When Te_Si at the (110) APB in SiC (silicon carbide) (F4̄3m, No. 216) (after sliding sideways from the ideal structure, charge 0) is calculated with r2SCAN meta-GGA (remark: the charge may not stay on the guest), the nearest-neighbour distance of Te at the site closest to the fault plane is 2.04 Å, the Te nearest-neighbour distance far from the fault plane is 2.077 Å and the ΔV_rel at a site remote from the fault plane is 9.7 Å^3.